Q: What does r²SCAN give for Hf4ON4 [I4/m]?
A: The density is 11.85 g/cm³, the average nearest-neighbor distance ⟨dNN⟩ is 2.187 Å, the length of lattice vector a is 7.053 Å, the lattice parameter c is 4.430 Å, the average distance from O to its 4 nearest neighbors is 2.252 Å and the average distance from N to its 4 nearest neighbors is 2.202 Å.

Task: estimate the LDA result for the (101) surface of Ti4CoSn [P4/mcc] (4.0 Å film).
Answer: vacuum work function 4.33 eV

Task: estimate the rVV10 result for Nb2MoSe4Te2 [P3m1].
Answer: spin polarisation of the electronic states near the Fermi level -5.86 % and largest atomic spin magnetic moment 0.338 μ_B

Task: estimate the PBEsol result for the (10-10) surface of YRh2Sn [P63/mmc] (3.8 Å thick film).
Answer: calculated bandgap 0.00 eV

Task: estimate the optB88-vdW result for the (010) surface of Hf2RuSi2 [C2/m] (6.0 Å thick film).
Answer: mean density of states in a window of roughly ±0.2 eV centred on EF 0.945 states/eV per atom

Task: estimate the r²SCAN result for the (001) surface of NbRh8 [I4/mmm] (3.8 Å thick film).
Answer: vacuum work function 4.93 eV

Q: What does TM give for neutral interstitial fluorine (F_i) in SrMn2F6 [P-31m] (27-atom supercell)?
A: The cell spin magnetic moment is 29 μ_B and the largest atomic spin magnetic moment is 4.561 μ_B.

Task: estimate the PET-MAD-S 1.6 (machine-learned potential) result for Cd4Hg2Se5Te [Cm].
Answer: compression modulus 45 GPa

Q: What does BLYP give for a neutral O vacancy (next to 2 Mg and 2 Zn) in Mg2CdZn2O5 [C2] (30-atom cell, from the pure elements) (remark: doubtful: it includes the strain energy of another functional's geometry)?
A: The formation energy is 4.77 eV.

Task: estimate the SevenNet-l3i5 (machine-learned potential) result for the (001) surface of TiPdP [Pnma] (7.3 Å film).
Answer: γ_surf 1.20 J m-2

Q: What does r²SCAN give for indium on the magnesium site (InMg) (site 3 of 3) in Mg2ZrPt3 [P-3m1] (site fraction 1/12)?
A: The length of lattice vector a is 4.584 Å, the lattice parameter c is 11.16 Å, the mean dopant–neighbour distance over the 14 closest atoms is 3.006 Å and the relative change in volume per atom is 0.655 %.

Q: What does vdW-DF-C09 give for the (001) surface of CuZn2P2O8 [P-1] (6.1 Å thick film) (remark: doubtful: it includes the strain energy of another functional's geometry)?
A: The γ_surf is 0.60 J m-2.